DFT results

Ca3Zn2Si4 [C2/m], (010) surface, 8.2 Å film by r²SCAN => γ_surf 1.10 J m⁻²
stannite Cu2CdSiTe4 [I-42m], (100) surface, 15.2 Å film by PET-MAD-S 1.6 (machine-learned potential) => γ_surf 0.63 J m⁻²
RhHf5Sb2 [I4/mcm], (101)-oriented surface, 12.2 Å thick layer by HSE06 (remark: doubtful: it includes the strain energy of another functional's geometry) => γ_surf 1.57 J m⁻²
NiAu5Cu6 [Cmmm], (010) surface, 11.7 Å film by MACE-MPA-0 (machine-learned potential) => γ_surf 0.97 J m⁻²